When Ta3WMo2 in P4/mmm is calculated with SevenNet-0 (machine-learned potential), the compression modulus is 239 GPa. When Cs2CaCl2I2 in I4/mmm is calculated with DFT-PBEsol, the compression modulus is 16 GPa. When Sc3Sb2Te in C2/m is calculated with PET-MAD-S 1.6 (machine-learned potential), the compression modulus is 63 GPa. We ran DFT-r2SCAN on Zr6MnSnPb in P-6 and found that its compression modulus is 108 GPa. We ran DFT-PBEsol on IrIn2O6 in Pnnm and found that its compression modulus is 103 GPa. When CuBiO3 in Pnma is calculated with DFT-PBEsol, the compression modulus is 87 GPa. When La8As5S3 in R-3m is calculated with MACE-MPA-0 (machine-learned potential), the compression modulus is 70 GPa. When CuIrRu8Ni6 in C2/m is calculated with DFT-PBEsol, the compression modulus is 285 GPa.